First-principles data

HSE06 run on C (Fd-3m), Fe_C defect, charge -1, spin 1/2, about C3v symmetry, nucleus: C with 4 C at 1.52 to 1.55 Å, 3.97 Å from the atom with the most spin, mean of 3 alike finished: isotropic ¹³C hyperfine coupling constant = 10.5 MHz, dipolar ¹³C hyperfine coupling constant T (A∥ = a_iso + 2T) = 1.00 MHz, local spin population from Voronoi analysis = 0.007 electrons, atomic s spin population ρ_s (PAW sphere) = 0.001 electrons, l = 1 component of the spin population in the atom's PAW sphere = 0.004 electrons
DD-PBE0 on HSE06 geometries run on 3C-SiC, Ru_Si defect, 3C polytype, charge +1, spin 1/2, about D2d symmetry, nucleus: C with 4 Si at 1.88 to 1.89 Å, 4.75 Å from the atom with the most spin, mean of 4 alike finished: isotropic ¹³C hyperfine coupling constant = 3.44 MHz, dipolar ¹³C hyperfine coupling constant T (A∥ = a_iso + 2T) = 0.89 MHz, local spin population from Voronoi analysis = 0.007 electrons